| compound | symmetry | case | method | D(E) averaged from about 0.4 eV below to about 0.4 eV above E$_{F}$ [states/eV per atom] |
|---|---|---|---|---|
| AuCuIn2Sn4 | P3m1 | neutral Cu-on-Sn antisite (next to 3 Au and 3 In), 32-atom cell | optB86b-vdW | 0.468 |
| Ba3CaMg2 | P4/mmm | neutral Ba vacancy (8-fold site), 24-atom cell | DFT-PBEsol | 1.226 |